- Ba₃AgSn₃ (space group #12): r2SCAN ⟨q_Bader⟩(Ba) 1.23 e, ⟨q_Bader⟩(Ag) -0.56 e, ⟨q_Bader⟩(Sn) -1.04 e
- YScIn₂Te₄ (space group #10): r2SCAN+rVV10 ⟨q_Bader⟩(Y) 1.81 e, ⟨q_Bader⟩(Sc) 1.67 e, ⟨q_Bader⟩(In) 0.57 e, ⟨q_Bader⟩(Te) -1.16 e
- ScNiRhSn (space group #216): r2SCAN ⟨q_Bader⟩(Sc) 1.56 e, ⟨q_Bader⟩(Ni) -0.49 e, ⟨q_Bader⟩(Rh) -1.20 e, ⟨q_Bader⟩(Sn) 0.14 e
- Li₂PbTa₂O₇ (space group #139): r2SCAN ⟨q_Bader⟩(Li) 0.91 e, ⟨q_Bader⟩(Pb) 1.47 e, ⟨q_Bader⟩(Ta) 3.03 e, ⟨q_Bader⟩(O) -1.33 e